DFT results

Task: estimate the MACE-MPA-0 (machine-learned potential) result for NiAs-type scandium monotelluride (space group No. 194).
Answer: ΔHf -1.20 eV per atom